gaseous Cu(Me-amd)2⁺, triplet, cation of: bis(N,N'-dimethylacetamidinato)copper by ωB97M-V//ωB97X-D3(BJ) (remark: the singlet is spin-contaminated, so the true gap is probably about twice this; a ground state's spin is unsure) → singlet–triplet splitting ΔEST (singlet minus triplet, no ZPE) 0.06 eV
gaseous CoCp(CO)(OH2), name: aqua(carbonyl)(cyclopentadienyl)cobalt by PBE0-D3(BJ)//ωB97X-D3(BJ) (remark: the singlet is spin-contaminated, so the true gap may differ much; a ground state's spin is unsure) → singlet–triplet splitting ΔEST (singlet minus triplet, no ZPE) 0.37 eV
gaseous MnCp(CO)(PH3), name: carbonyl(cyclopentadienyl)(phosphine)manganese by ωB97M-V//ωB97X-D3(BJ) (remark: the singlet is spin-contaminated, so the true gap may differ much; a ground state's spin is unsure) → singlet–triplet splitting ΔEST (singlet minus triplet, no ZPE) 0.35 eV
gaseous Ni(OH)(hfac), name: (hexafluoroacetylacetonato)(hydroxo)nickel by PBE0-D3(BJ)//ωB97X-D3(BJ) (remark: the singlet is spin-contaminated, so the true gap is probably about twice this) → singlet–triplet splitting ΔEST (singlet minus triplet, no ZPE) 0.40 eV